DFT results

hydroxylated monoclinic HfO2(-111), with 2.3 terminal OH and 2.3 bridging OH per nm², C atom (bonded to 2 H, N and C; one of 8 alike) of intact adsorbed Hf(NEt2)4, coverage 0.57 per nm²
functional: r2SCAN ΔSCF on r2SCAN+rVV10 geometries
remark: not checked against measurements; at best metastable, as a reacted form is lower
core-level C 1s binding-energy shift (relative to C bonded to 2 H, N and C in gaseous Hf(NEt2)4, a mean over 8 such atoms): -0.45 eV
initial-state part of the C 1s shift (relative to C bonded to 2 H, N and C in gaseous Hf(NEt2)4, a mean over 8 such atoms): 0.42 eV
final-state (screening) part of the C 1s shift (relative to C bonded to 2 H, N and C in gaseous Hf(NEt2)4, a mean over 8 such atoms): -0.87 eV

α-cristobalite SiO₂(101) with 4.9 Q³ silanols/nm², C atom (in C8H21HfO4; bonded to 3 H and C; C-C 1.51 Å; one of 2 alike) of reacted Hf(OEt)4 (turned into C8H21HfO4 (with H from the slab, on O)), surface coverage 0.61 nm⁻²
functional: HSE06 ΔSCF on r2SCAN+rVV10 geometries
remark: not checked against measurements; other products may be lower
core-level C 1s binding-energy shift (relative to C bonded to 3 H and C in gaseous Hf(OEt)4): 0.05 eV

a-Al₂O₃ with OH coverage of 7.2 nm⁻², C atom (in a molecule with no bond to the surface; bonded to 3 H and Si; one of 3 alike) of intact adsorbed SiMe3(NEt2), surface coverage 0.90 nm⁻²
functional: PBEsol ΔSCF on r2SCAN+rVV10 geometries
remark: not checked against measurements; one small patch, and a learned potential made the glass; the surface is metastable, as it has a lower form
core-level C 1s binding-energy shift (relative to C bonded to 3 H and Si in gaseous SiMe3(NEt2)): -0.45 eV